Within r²SCAN+rVV10, an interstitial H atom in MgZn2Te3 (Cc, #9) is found to have a binding energy Eb of one inserted H atom of -1.84 eV, a relaxation volume of one H interstitial of 1.7 Å³ and a Δμ_tot of the cell upon incorporation of a single H atom of 1 Bohr magnetons.